{"compound": "GdCd₇Zn₈AsTe₇Se₈", "space_group": "R3m", "method": "r2SCAN+rVV10", "remark": "the magnetic order is undecided", "largest atomic moment [μB]": 7.01, "magnetisation [T]": 0.09, "lead of parallel spins over the best other order [meV per magnetic atom]": 0.0}